DFT results

iron gallium oxide (Fe3GaO6) (#2)
functional: HSE
volume: 10.9 Å³/atom

Nb2O5Si (#12)
functional: r²SCAN+rVV10
volume: 11.2 Å³/atom

AlO5ScSi (#51)
functional: r²SCAN
volume: 10.8 Å³/atom

strontium scandium indium antimonide (Sr3ScInSb4) (#58)
functional: HSE
volume: 33.4 Å³/atom